First-principles data

an independent-particle absorption spectrum (r2SCAN, shifted to HSE06's gap) run on F6MgSi [No. 148], gap: HSE06, wavelength: 157, thickness: 500 finished: theoretical height of the onset of absorption above the band gap = 0.55 eV, spread of the onset of absorption between polarisations = 0.01 eV, absorption coefficient at 157 nm = 0.00 per μm, limiting solar efficiency of a film 500 nm thick = 0.0 %, refractive index at 157 nm = 1.42, birefringence at 157 nm = 0.001
r²SCAN run on AlCuY [No. 189] finished: volume = 19.0 Å³ per atom
r2SCANh run on CaN2Si [No. 46] finished: formation energy = -1.33 eV per atom
r2SCAN+rVV10 run on Ca2CdN2 [No. 139] finished: density = 4.33 g/cm³, energy above competing phases = -3 meV/atom, cohesive energy = 3.80 eV/atom
r2SCAN+rVV10 run on C3H4O2Se [P-1] finished: formation energy = -0.38 eV per atom
r2SCAN+U run on Mo2O5 [Cmmm] finished: shear modulus = 83 GPa, Young's modulus = 220 GPa
r2SCAN+U+rVV10 run on K2MnI4 [P21/m] finished: largest atomic moment = 4.50 μB, magnetisation = 0.00 T, lead of parallel spins over the best other order = -1 meV per magnetic atom
GGA-PBE run on CoLaSb2 [No. 129] finished: largest atomic moment = 0.90 μB, magnetisation = 0.00 T, size of the spin polarisation at Fermi level = 0.0 %, lead of parallel spins over the best other order = -1 meV per magnetic atom
r²SCAN run on CoLi2Mn3O8 [No. 160] finished: theoretical least direct gap = 0.72 eV
r2SCAN+rVV10 run on AuPtRbS2 [No. 12] finished: density = 7.37 g/cm³, energy above competing phases = 9 meV/atom, cohesive energy = 4.11 eV/atom
r²SCAN run on HfN2U [No. 131] finished: net magnetic moment = 0.45 μB per atom
GGA-PBE run on NbPSi [No. 129] finished: shear modulus = 93 GPa, Young's modulus = 235 GPa